| crystal | functional | remark | result |
|---|---|---|---|
| Cu(001) in contact with MgF2(101) | r²SCAN+rVV10 with HSE06 band edges | - | Schottky barrier Φn 3.14 eV |
| hexagonal BaAgP(10-10)/tetragonal InGaAs2(100) [zincblende (110)] junction | r²SCAN+rVV10 | - | ideal work of separation (W_sep) 0.74 J/m^2; shortest interatomic distance across the interface 2.36 Å; interface dipole potential -0.82 eV |
| TiSi2(010) [Cmcm] deposited on orthorhombic Zn2SnO4(100) [spinel (110)] | r²SCAN+rVV10 with HSE06 band edges | this method failed a lab check: a barrier's change between two metals on one substrate | Schottky barrier Φn -0.21 eV; Schottky barrier Φp 3.02 eV |
| NbSi2 contact on AlP(001) | r2SCAN meta-GGA | - | interface energy 1.50 J/m^2 |